DFT results

r2SCAN on HSE06 geometries run on ZrHfO₄ (space group Pc, #7), Co-on-Hf substitution (Co_Hf), polar orthorhombic phase, Hf and Zr in alternate (001) planes, charge -3, spin 1, about C1 symmetry, nucleus: Co with 3 O at 2.02 to 2.09 Å, part of the defect and with the most spin (remark: transition-metal guests' couplings missed their lab check; the orbital term is left out, and may be large; in a test radical the isotropic part was over 25% off the all-electron value) finished: isotropic hyperfine coupling constant of ⁵⁹Co = -192 MHz, ⁵⁹Co dipolar hyperfine term A_dip (A_∥ = A_iso + 2A_dip) = 18.9 MHz